formula & space group & case & method & result \\
\hline
AgO₆P₂ & Cmcm & at 600 K & r2SCAN & lattice thermal conductivity along the a axis 1.8 W/(m·K); b-axis lattice thermal conductivity 2.0 W/(m·K); κL along c 4.7 W/(m·K) \\
GaKO₁₂P₄ & C2/m & at 300 K & r2SCAN & lattice thermal conductivity along the a axis 2.1 W/(m·K); b-axis lattice thermal conductivity 0.94 W/(m·K); κL along c 1.8 W/(m·K) \\
Bi₂Ge₃O₉ & P6₃/m & at 300 K & r2SCAN & phononic part of the thermal conductivity 1.2 W/(m·K); isotope-pure lattice thermal conductivity (LTC) 1.2 W/(m·K); phonon thermal conductivity for a grain size of 100 nm 1.0 W/(m·K); phonon thermal diffusivity 0.57 mm²/s; mode-heat-capacity-weighted average anharmonic linewidth as a percentage of frequency 3.7 \\
MnPtSnO₆ (manganese platinum tin oxide) & P4₂nm & at 300 K & r²SCAN+U & phononic part of the thermal conductivity 21 W/(m·K); isotope-pure lattice thermal conductivity (LTC) 21 W/(m·K); phonon thermal conductivity for a grain size of 100 nm 12 W/(m·K); phonon thermal diffusivity 7.5 mm²/s; CV/V 2.76 MJ/(m³ K); mode-heat-capacity-weighted average anharmonic linewidth as a percentage of frequency 0.72 \\